Calculations on the (10-1) surface of Ca2NiWO6 (P21/c) (ending in O over O) with r2SCAN+U yield a μ$_{loc}$ (topmost Ni atoms) of 1.61 μ_B. With PBE0, we obtain for a C$_\text{O}$-Ta$_\text{Hf}$ pair in baddeleyite-type HfO$_2$ an E$_b$ for C$_\text{O}$ (q = +3) + Ta$_\text{Hf}$ (q = +1) -> (C$_\text{O}$-Ta$_\text{Hf}$) (q = +4) (positive if bound) of -0.42 eV, an E$_b$ for C$_\text{O}$ (q = +2) + Ta$_\text{Hf}$ (q = +1) -> (C$_\text{O}$-Ta$_\text{Hf}$) (q = +3) (positive if bound) of 0.10 eV, an E$_b$ for C$_\text{O}$ (q = +1) + Ta$_\text{Hf}$ (q = +1) -> (C$_\text{O}$-Ta$_\text{Hf}$) (q = +2) (positive if bound) of 0.38 eV, an E$_b$ for C$_\text{O}$ (q = -2) + Ta$_\text{Hf}$ (q = +1) -> (C$_\text{O}$-Ta$_\text{Hf}$) (q = -1) (positive if bound) of 1.35 eV and an E$_b$ for C$_\text{O}$ (q = -2) + Ta$_\text{Hf}$ (q = 0) -> (C$_\text{O}$-Ta$_\text{Hf}$) (q = -2) (positive if bound) of 0.37 eV. With DFT-r2SCAN, we obtain for the (210) surface plane of TaCrP (Pnma, #62) (top layer P, then Ta) a μ$_{loc}$ (topmost Cr atoms) of 2.50 μ_B. Calculations on a random alloy of (Al$_{0.9375}$Lu$_{0.0625}$)$_2$O$_3$ (R$\bar{3}$c, #167) with DFT-r2SCAN yield a mixing energy of 41.5 meV per atom, a solid-solution interaction parameter W of 1.772 eV per shared site, a theoretical density of 4.56 g/cm^3 and a deviation from Vegard's law, (V − V$_{Vegard}$)/V$_{Vegard}$ of 0.1 %. With r2SCAN+rVV10, we obtain for the (0001) surface plane of SrC$_{18}$ (P$\bar{6}$2m, #189) (top layer half a layer of Sr, then 6 C) a workfunction of 2.96 eV. With r2SCAN with HSE06 band edges, we obtain for the point defect v$_\text{Hf}$ in Ba$_2$Hf$_3$O$_8$ (C2/m, #12) (site 4h at 0 0.26 0.5) (remark: further charges may be stable) a number of unpaired spins in charge state +3 of 1, a number of unpaired spins in charge state +2 of 0.00, a number of unpaired spins in charge state +1 of 1, a number of unpaired spins in charge state 0 of 0.00, a number of unpaired spins in charge state -1 of 1 and a number of unpaired spins in charge state -3 of 1. With DFT-HSE06, we obtain for the point defect F$_\text{Te}$ in zinc-blende ZnTe an E(+/−) - E$_{VBM}$ of 1.46 eV and an E$_{CBM}$ - E(+/−) of 0.86 eV. Calculations on Mg on B's site next to N on B's site in h-BN (P63/mmc) with DFT-r2SCAN (remark: Mg_B–N_B(-2) has rearranged away from the named sites; some electrons of Mg_B–N_B(-2) may be the host's own; the host may rearrange around Mg_B–N_B(-2)) yield an E(−/2−) - E$_{VBM}$ of 4.30 eV. With DFT-HSE06, we obtain for the (0001) surface of SrMoF6 (R-3) (ending in 3 F over Mo, from the bulk band edges) an electron affinity (EA) of 5.58 eV. Calculations on the (0001) surface of KLuS2 (R-3m) (ending in half a plane of K over S) with DFT-r2SCAN (remark: The ionisation energy lies outside the usual range, so it may be wrong) yield a mean in-plane tensile surface stress of -0.1 N/m. Calculations on an As$_\text{Si}$-v$_\text{O}$ pair in α-quartz SiO$_2$ (P3$_2$21, #154) with DFT-r2SCAN yield an E$_b$ for As$_\text{Si}$ (q = 0) + v$_\text{O}$ (q = 0) -> (As$_\text{Si}$-v$_\text{O}$) (q = 0) (positive if bound) of 2.30 eV and an E$_b$ for As$_\text{Si}$ (q = -1) + v$_\text{O}$ (q = 0) -> (As$_\text{Si}$-v$_\text{O}$) (q = -1) (positive if bound) of 1.22 eV. With DFT-HSE06, we obtain for the (011) surface plane of LiSrP$_3$O$_9$ (P$\bar{1}$, #2) (top layer Li, then half a layer of O, SrO and O, from the bulk band edges) an ionization energy of 7.59 eV. Calculations on the (1$\bar{1}$1) surface plane of AgMoF$_6$ (P$\bar{1}$, #2) (top layer F, then 2 F, from the bulk band edges) with DFT-HSE06 yield an ionization energy of 7.49 eV. Calculations on a dilute Cu solute in FeB4 (Pnnm) with DFT-r2SCAN (remark: it replaces B; with a chemical potential of 0.0 eV for the replaced atom) yield a solution enthalpy referenced to the pure solute element of 1.65 eV. Calculations on a self-trapped electron in AgCuAl$_2$Se$_4$ (I$\bar{4}$2m, #121) with DFT-r2SCAN (remark: no self-trapped carrier was found) yield a self-trapping energy of 0.00 eV. With r2SCAN+rVV10 with HSE06 band edges, we obtain for the point defect Se$_\text{i}$ in HgZnSe$_2$ (Pna2$_1$, #33) (in the growth that favours it most) a formation energy in the +2 charge state with the Fermi level at the valence band maximum of 1.01 eV, a formation energy in the +1 charge state with the Fermi level at the valence band maximum of 1.19 eV and a formation energy in the 0 charge state with the Fermi level at the valence band maximum of 1.53 eV.